Cu3Au-type Pt3In(100) slab, 2 Pt termination above PtIn / r2SCAN meta-GGA / E_vac − EF 5.45 eV
trinickel tetrasulfide(111) slab [No. 227], Ni termination above Ni and 3 S / r2SCAN meta-GGA / E_vac − EF 4.36 eV
Y5Al [P4/mmm], (100) surface, ending in half a plane of Y2Al over 3 Y / r2SCAN meta-GGA / E_vac − EF 3.12 eV
Mn3CoB4(100) slab [No. 6], MnB termination above MnB and MnB / r2SCAN meta-GGA / E_vac − EF 4.63 eV
CaMnIrGe2 [I-4m2], (101) surface, ending in Mn over Ge / r2SCAN meta-GGA / E_vac − EF 4.23 eV
La4Sn2O(101) slab [No. 139], LaO termination above La / r2SCAN meta-GGA / E_vac − EF 2.13 eV
Y4Pd3Ge(011) slab [No. 25], Pd termination above Pd, Y, Y and Ge / r2SCAN meta-GGA / E_vac − EF 3.77 eV
Cu3TaTe3Se(0001) slab [No. 160], 3 Cu termination above Se / r²SCAN+rVV10 / E_vac − EF 5.55 eV